Calculated properties

HSE06 gives a phosphorus-on-sulfur substitution (P_{S}) (site 1 of 2) in Ge3S2Se in P2_1/m, monoclinic (x_P = 25%) a calculated energy of the lowest unoccupied state relative to the highest occupied state of 0.000 eV. PBEsol predicts that Bi substituting for Te in Cs2Mn3Te4 in Ibam (1 in 16) (remark: not the ground state; doubtful: it relaxed to a cell whose proportions differ from the given one's by over 8%) has a calculated energy of the lowest unoccupied state relative to the highest occupied state of 0.000 eV.